compound; system; method; remark; result
Cl interstitial in low-density amorphous InGaZnO4 (5.53 g/cm³); avg. over sites; DD-PBE0; "a learned potential made the glass; not checked against measurements; a lower hop is often missed; one hop doesn't show how mobile it is"; lowest Cl hopping barrier, q = -1 1.02 eV
chlorine interstitial (Cl_i) in amorphous Ga-Zn oxide with Ga:Zn = 5:1; avg. over sites; HSE; "a learned potential made the glass; not checked against measurements; a lower hop is often missed; one hop doesn't show how mobile it is"; lowest Cl hopping barrier, q = -1 1.25 eV
O-vacancy defect in an a-In-W-O film composition of In:W = 5:1 (atomic); avg. over sites; DD-PBE0; "a learned potential made the glass; not checked against measurements; only 12 of 24 sites gave a value; in r2SCAN it would probably ionise first at most sites; a larger cell would probably lower r2SCAN's barrier at some sites"; lowest single-step vacancy migration energy, charge state 0 1.47 eV
an O vacancy holding one H in amorphous In-Si oxide (In:Si = 14:1); mean over 5 sites with 4 In around the site; HSE; "a learned potential made the glass; not checked against measurements; in r2SCAN it would probably ionise first at some sites"; "minimum one-step migration barrier of H from a metal cation to a lattice oxygen, giving OH, in the +1 charge state 1.01 eV; ΔE‡ of the lowest-barrier H hop among metals, defect charge +1 1.46 eV"